Meep, on r²SCAN gives Y2Al3Ge (R-3m) a wire grid polarizer contrast ratio at 365 nm of 34.0 dB and a WGP transmission T (λ = 365 nm) of 67 %.
r²SCAN+rVV10 predicts that stannite CuZn2GaSe4 (I-42m) has a bulk modulus K of 70 GPa.
r²SCAN+rVV10 predicts that SbAsTe3 (P21/m) has a bulk modulus K of 30 GPa.
Boltzmann equation in r²SCAN+rVV10 predicts that Be3SiSb2Te2 (P-4m2) (temperature: 300) has a r²SCAN+rVV10 κl,avg at T = 300 K of 58.0 W/m-K, a worst-direction phonon thermal conductivity kph at 300 K (Boltzmann transport, r2SCAN) of 44.39 W/m-K, a κL anisotropy (max/min) at 300 K from the r²SCAN phonon BTE of 1.46, a mean phonon Γ/ω at 300 K (r2SCAN BTE) of 0.22 % and a Wigner coherence term as a fraction of the total lattice thermal conductivity at 300 K (r2SCAN, Boltzmann transport) of 0.06 %.